{"compound": "copper (Cu)", "space_group": "Fm-3m", "system": "ordered alloy with aluminum at a site fraction x = 1/16 on the copper sublattice, neutral Im-3m Cu15Al cell, [110] uniaxial tensile loading, all other stresses relaxed to zero", "method": "r2SCAN", "Cauchy stress at 8.1% tensile strain [GPa]": 4.81, "Cauchy stress at 8.8% tensile strain [GPa]": 4.66, "Cauchy stress at 10% tensile strain [GPa]": 3.85}
{"compound": "Ti2AlC", "space_group": "P6_3/mmc", "system": "MAX phase, tensile loading along [0001] under uniaxial-stress conditions", "method": "PBEsol", "Cauchy stress at 15% tensile strain [GPa]": 24.2, "Cauchy stress at 17.5% tensile strain [GPa]": 25.6, "Cauchy stress at 20% tensile strain [GPa]": 26.3, "Cauchy stress at 22.5% tensile strain [GPa]": 26.7, "Cauchy stress at 25% tensile strain [GPa]": 26.2, "Cauchy stress at 27.5% tensile strain [GPa]": 25.4}
{"compound": "titanium aluminide (TiAl)", "space_group": "P4/mmm", "system": "L1_0 structure, uniaxial strain normal to (001), lateral lattice fixed", "method": "PBEsol", "remark": "past the first instability in r2SCAN", "Cauchy stress at 42% tensile strain [GPa]": 27.4}
{"compound": "gallium antimonide (GaSb)", "space_group": "F-43m", "system": "uniaxial strain ε_zz, z ⊥ (100), ε_xx = ε_yy = ε_xy = 0", "method": "PBEsol", "Cauchy stress at 36% tensile strain [GPa]": 12.7, "Cauchy stress at 39% tensile strain [GPa]": 12.4}
{"compound": "MoSi2", "space_group": "P6222", "system": "C40 structure, in tension along [2-1-10], other stresses relaxed", "method": "PBEsol", "remark": "treated as a metal, though r2SCAN gives it a small gap", "Cauchy stress at 1% tensile strain [GPa]": 3.84, "Cauchy stress at 2.5% tensile strain [GPa]": 9.00, "Cauchy stress at 5% tensile strain [GPa]": 16.2, "Cauchy stress at 7.5% tensile strain [GPa]": 22.0, "Cauchy stress at 10% tensile strain [GPa]": 26.3, "Cauchy stress at 12.5% tensile strain [GPa]": 29.2}
{"compound": "cadmium sulfide (CdS)", "space_group": "F-43m", "system": "tensile loading in the [100] direction, uniaxial stress state", "method": "RPBE", "Cauchy stress at 15% tensile strain [GPa]": 5.92, "Cauchy stress at 17.5% tensile strain [GPa]": 7.17, "Cauchy stress at 20% tensile strain [GPa]": 8.47, "Cauchy stress at 22.5% tensile strain [GPa]": 9.77}
{"compound": "silver (Ag)", "space_group": "Fm-3m", "system": "tensile loading in the [111] direction, uniaxial stress state", "method": "r2SCAN", "Cauchy stress at 1% tensile strain [GPa]": 1.08, "Cauchy stress at 2.5% tensile strain [GPa]": 2.69, "Cauchy stress at 5% tensile strain [GPa]": 5.27, "Cauchy stress at 7.5% tensile strain [GPa]": 7.46}
{"compound": "ZnO", "space_group": "P63mc", "system": "wurtzite structure, under a constant hydrostatic tension of 2 GPa, in tension along [2-1-10], other stresses relaxed, stress and strain counted from the hydrostatic state", "method": "r2SCAN", "Cauchy stress at 1% tensile strain [GPa]": 1.24, "Cauchy stress at 2.5% tensile strain [GPa]": 3.01, "Cauchy stress at 5% tensile strain [GPa]": 5.97, "Cauchy stress at 7.5% tensile strain [GPa]": 8.70, "Cauchy stress at 10% tensile strain [GPa]": 11.3, "Cauchy stress at 12.5% tensile strain [GPa]": 13.7}